Computed values

crystal & symmetry & functional & real dielectric function ε_1(633 nm) & imaginary dielectric function ε_2(633 nm) \\
\hline
BaLaAu2 & P4/mmm & r2SCAN meta-GGA & -5.4 & 11 \\
monoclinic YPdGe3 & P2/m & r2SCAN meta-GGA & 2.7 & 20 \\
orthorhombic Sr2Mg3Zn6 & Cmmm & r2SCAN meta-GGA & -15 & 10 \\
tetragonal Sc2InGe2 & P4/mbm & r2SCAN meta-GGA & 5.5 & 28 \\
orthorhombic TmTe3 (thulium tritelluride) & Cmcm & r²SCAN+rVV10 & -3.8 & 2.7 \\
orthorhombic BaCaAgAu & Amm2 & r2SCAN meta-GGA & -5.3 & 9.0 \\
tetragonal Hf4MoIn3 & P4/mmm & r2SCAN meta-GGA & 4.3 & 26 \\
orthorhombic Mg5ZrIr6 & Cmmm & r2SCAN meta-GGA & -2.1 & 16 \\